Calculations on Tl2SbBi [P4/mmm] (-1% uniaxial strain along [001]) with r2SCAN meta-GGA yield a density of states within about 0.2 eV of the Fermi level of 0.458 states/eV per atom and a mean Fermi velocity of 6.759 10⁵ m/s. Calculations on Sn2Si3C4Ge [No. 160] with DFT-LDA yield a density of states within about 0.2 eV of the Fermi level of 0.097 states/eV per atom. With DFT (PBE), we obtain for HfNbTi2Si4 [No. 47] a density of states within about 0.2 eV of the Fermi level of 0.584 states/eV per atom. Calculations on MgLi2In [No. 225] with DFT (PBEsol) yield a density of states within about 0.2 eV of the Fermi level of 0.302 states/eV per atom, a mean Fermi velocity of 10.01 10⁵ m/s, a Drude plasma energy (mean over directions) of 6.626 eV and a resistivity times mean free path, ρλ (mean over directions) of 11.32 10⁻¹⁶ Ω m². Calculations on cubic TiH2 (uniaxial [111] strain of +2.4%) with DFT (PBEsol) yield a density of states within about 0.2 eV of the Fermi level of 0.498 states/eV per atom, a mean Fermi velocity of 1.949 10⁵ m/s, an energy relative to the unstrained cell of -0.690 meV/atom and a uniaxial stress, positive in tension of 0.046 GPa. With r2SCAN meta-GGA, we obtain for Ba3Al2Si2 [No. 71] (+1% (001) biaxial strain, out-of-plane dimension fixed) a density of states within about 0.2 eV of the Fermi level of 0.383 states/eV per atom, an energy relative to the unstrained cell of 1.605 meV/atom and a mean in-plane stress, positive in tension of 0.912 GPa. Calculations on Ag2CuSn [No. 11] (uniaxially strained by +1% along [001], zero transverse strain) with DFT (PBE) yield a density of states within about 0.2 eV of the Fermi level of 0.249 states/eV per atom. With r2SCAN meta-GGA, we obtain for TiOsP [No. 189] ((10-10) biaxial strain, ε = -2%) (remark: doubtful: the average over energy may be far from the value at the Fermi level itself, and can even change the other way) a density of states within about 0.2 eV of the Fermi level of 0.662 states/eV per atom. With DFT (PBEsol), we obtain for MoCo2Al [No. 123] a density of states within about 0.2 eV of the Fermi level of 1.150 states/eV per atom, a mean Fermi velocity of 2.401 10⁵ m/s and a spin polarisation near the Fermi level of -10.34 %. With DFT (PBE), we obtain for BaHg2CTe [No. 156] a density of states within about 0.2 eV of the Fermi level of 0.064 states/eV per atom. With r2SCAN meta-GGA, we obtain for TaRuCuCo [Pmmm] (at 7.5 GPa) a density of states within about 0.2 eV of the Fermi level of 0.409 states/eV per atom, a mean Fermi velocity of 4.016 10⁵ m/s, a spin polarisation near the Fermi level of -55.33 % and a largest spin moment on one atom of 1.081 μB. With PBE+D3, we obtain for delafossite AuAlO2 [No. 166] (under 1.5 GPa pressure) (remark: doubtful) a density of states within about 0.2 eV of the Fermi level of 0.046 states/eV per atom. Calculations on Mn3Al [No. 139] ((001) biaxial strain, ε = +1%) with optB86b-vdW yield a density of states within about 0.2 eV of the Fermi level of 0.985 states/eV per atom, a mean Fermi velocity of 2.480 10⁵ m/s, a spin polarisation near the Fermi level of -50.10 %, a largest spin moment on one atom of 2.500 μB, an energy relative to the unstrained cell of 0.786 meV/atom and a mean in-plane stress, positive in tension of 1.109 GPa. With DFT (PBE), we obtain for CeCu2Ge2 [No. 139] ((001) biaxial strain, ε = +0.75%) (remark: doubtful) a density of states within about 0.2 eV of the Fermi level of 1.285 states/eV per atom and a spin polarisation near the Fermi level of 71.60 %. With WC, we obtain for HfTa3 [No. 65] (uniaxially strained by +3% along [001], zero transverse strain) a density of states within about 0.2 eV of the Fermi level of 1.522 states/eV per atom. Calculations on NaCl-type AlSb with r2SCAN meta-GGA yield a density of states within about 0.2 eV of the Fermi level of 0.531 states/eV per atom and a mean Fermi velocity of 8.710 10⁵ m/s. Calculations on SrCaTiFeO6 [F-43m] with DFT (PBE) yield a density of states within about 0.2 eV of the Fermi level of 0.321 states/eV per atom, a spin polarisation near the Fermi level of -99.42 % and a largest spin moment on one atom of 1.642 μB. With rVV10, we obtain for MoTi2Se6 [No. 12] a density of states within about 0.2 eV of the Fermi level of 0.642 states/eV per atom. With DFT (PBE), we obtain for InSbPAs [No. 25] a density of states within about 0.2 eV of the Fermi level of 0.276 states/eV per atom. With TPSS, we obtain for FeCoNi2 [No. 216] a density of states within about 0.2 eV of the Fermi level of 1.094 states/eV per atom, a mean Fermi velocity of 2.345 10⁵ m/s, a spin polarisation near the Fermi level of -71.38 % and a largest spin moment on one atom of 2.734 μB. Calculations on AuCu3-type ScPd3 with PBEsol+SOC yield a density of states within about 0.2 eV of the Fermi level of 0.657 states/eV per atom. With PW91, we obtain for IrAl2 [P4/mmm] a density of states within about 0.2 eV of the Fermi level of 0.323 states/eV per atom and a mean Fermi velocity of 8.473 10⁵ m/s. With DFT (PBEsol), we obtain for MnP-type PtGe [No. 62] ((001) biaxial strain, ε = -2.4%) a density of states within about 0.2 eV of the Fermi level of 0.257 states/eV per atom, an energy relative to the unstrained cell of 14.38 meV/atom and a mean in-plane stress, positive in tension of -6.061 GPa. Calculations on Au (uniaxial [001] strain of -1.6%) with r2SCAN+D3(BJ) yield a density of states within about 0.2 eV of the Fermi level of 0.267 states/eV per atom, a mean Fermi velocity of 14.35 10⁵ m/s, an energy relative to the unstrained cell of 0.654 meV/atom and a uniaxial stress, positive in tension of -0.670 GPa.